r2SCAN predicts that SiC [F-43m] ((111)[1-10] shear loading, all other σij = 0) has a shortest Si-C distance (among the unstrained crystal's neighbours, at the highest stress) of 1.84 Å and a longest Si-C distance (among the unstrained crystal's neighbours, at the highest stress) of 1.98 Å. PBEsol ΔSCF on r2SCAN geometries predicts that bismuth at the silicon position in β-Si3N4 (charge -1, atom: Si with 4 N at 1.62 to 1.78 Å, 2.9 Å from the defect) (remark: such values missed their lab check; the frozen core may make Si's shifts 10 to 20% too large) has a core-level Si 2p binding-energy shift (relative to the perfect crystal) of -1.44 eV. RPBE + transition-state theory with r2SCAN vibrations predicts that Al2Cu [I4/mcm] (0.2 at% Cu above stoichiometry) (remark: the same calculation in r2SCAN missed its lab check on diffusion in compounds; a lower path may exist) has a Arrhenius activation energy at 300 °C of the net-transport (not tracer) diffusivity of Al (along c) of 1.49 eV, a log10 of the net-transport (not tracer) diffusivity of Al in cm²/s at 100 °C (along c) of -22.7, a log10 of the net-transport (not tracer) diffusivity of Al in cm²/s at 300 °C (along c) of -15.7 and a log10 of the net-transport (not tracer) diffusivity of Al in cm²/s at 400 °C (along c) of -13.7. rev-vdW-DF2 gives CH3C(N)NH2(ads) → CH3C(N)NH(ads) + H(ads) on CoAl(110) with mixed Al/Co termination (remark: this method missed its lab check) an activation barrier from the adsorbed reactant of 0.97 eV. rev-vdW-DF2 predicts that adsorbed cyclo-C(CH2)CHCHCHCH on the (111) surface of platinum (remark: this method missed its lab check) has an adsorption energy (negative if bound) of -3.35 eV and a formation energy (against CH4(g) and H2(g)) of 4.49 eV. r2SCAN predicts that Zn and Hf co-doped wurtzite AlN (16.7% and 16.7% of cation sites, respectively) (zero stress, one Al32Zn8Hf8N48 special quasirandom structure (SQS)) (remark: not checked against measurements) has a lattice constant a of 3.218 Å and a lattice constant c of 5.067 Å. r2SCAN+rVV10 gives a 5-layer stack of BN in Ab Bc Ca Ab Ca stacking (sites lettered from the bottom, anions in capitals) a spacing between the facing atomic planes of layers 1 and 2 (from the bottom) of 3.277 Å, a spacing between the facing atomic planes of layers 2 and 3 (from the bottom) of 3.264 Å, a spacing between the facing atomic planes of layers 3 and 4 (from the bottom) of 3.264 Å and a spacing between the facing atomic planes of layers 4 and 5 (from the bottom) of 3.277 Å. rev-vdW-DF2//PBE0-D3(BJ) predicts that the gas-phase reaction RhO2 → Rh + O2 (remark: not checked against measurements; spin-orbit coupling is treated only roughly; a ground state's spin is unsure) has a reaction enthalpy at 298 K of 426.2 kJ/mol. rev-vdW-DF2 predicts that the BH2N(C(CH3)(NCH3))(CH3) surface species on iridium (111) (remark: this method missed its lab check; a bond is so stretched that an adsorbate may be little more than its pieces; some starts fell apart, so it may be short-lived) has an adsorption energy (negative if bound) of -2.90 eV and a formation energy (against BH3(g), NH3(g), CH4(g) and H2(g)) of 0.19 eV. r2SCAN gives Ru on Hf's site in a stack of amorphous HfO2 between Ru(0001) electrodes (mixed O/Ru site (5 O, 3 Ru), 2.1 Å from the electrode's outermost plane at interface 1, 10.5×10¹³ cm⁻²) (remark: one site in one model; includes another atom's leaving its site; includes a wider rearrangement of the stack; not checked against measurements) a formation energy at the electrode's Fermi level (against hcp Ru and hcp Hf) of 6.35 eV. DD-r2SCAN predicts that the tin–vacancy complex (Sn_Hf–V_O) in monoclinic HfO2 [P2_1/c] (energetically preferred configuration in each charge state) (remark: not checked against measurements) has a lowest principal value of the elastic dipole (positive if it expands the crystal) (charge +2, Fermi level at the valence band top) of -6.7 eV, a middle principal value of the elastic dipole (positive if it expands the crystal) (charge +2, Fermi level at the valence band top) of 1.1 eV and a highest principal value of the elastic dipole (positive if it expands the crystal) (charge +2, Fermi level at the valence band top) of 4.0 eV. r2SCAN predicts that self-trapped holes (a peroxide at charge +2) in amorphous In-Ga-Zn oxide (In:Ga:Zn = 1:1:2) (charge +2, as a peroxide ion, with O bonded to Zn at 2.01 Å, Zn at 2.05 Å, and O bonded to Zn at 2.02 Å, Zn at 2.10 Å, Zn at 2.20 Å) (remark: a learned potential made the glass; the holes would rather be in the valence band) has a O-O bond length of 1.515 Å, a highest harmonic wavenumber of the defect's atoms, with the host held of 794 cm-1 and a mean Bader charge of that O of -0.70 e. ωB97M-V//r2SCAN+rVV10 predicts that methylsilane adsorbed on Si(100) (2×1) reconstructed surface with every dimer atom capped by one H (A = 1.18 nm² per cell) (remark: not checked against measurements) has a molecular adsorption energy (negative if bound) of -0.33 eV. HSE06 on r2SCAN geometries gives an In atom (bonded to 6 O; 3.93 Å from the defect) at interstitial H (charge -1; as H on metal; nearest metals In at 1.8 Å, Ga at 2.2 Å, Ga at 2.7 Å, Zn at 3.1 Å and In at 3.1 Å) in a-In–Ga–Zn–O with cation ratio In:Ga:Zn = 1:2:1 (remark: such values missed their lab check, which had only other elements; a learned potential made the glass; usually not the lowest form at this charge) a quadrupole coupling C_Q of ¹¹⁵In of 238 MHz. r2SCAN predicts that an In atom (bonded to 5 O; to 6 O without the defect; 2.23 Å from the defect) at an O vacancy (charge 0; the missing O was bonded to 3 In; nearest metals In at 1.7 Å, In at 1.8 Å, In at 2.2 Å, In at 3.2 Å and Ga at 3.6 Å) in a-In–Ga–Zn–O with cation ratio In:Ga:Zn = 3:1:1 (remark: such values missed their lab check, which had only other elements; a learned potential made the glass) has a quadrupole coupling C_Q of ¹¹⁵In of -326 MHz and a field-gradient asymmetry η of 0.81. B2GP-PLYP-D3(BJ)//ωB97X-D3(BJ) gives gaseous PClBr2 (name: dibromochlorophosphine) (remark: not checked against measurements) an adiabatic ionization energy of 9.39 eV, a vertical electron affinity of 0.15 eV, an adiabatic electron affinity of 1.65 eV and an anion vertical detachment energy of 3.63 eV.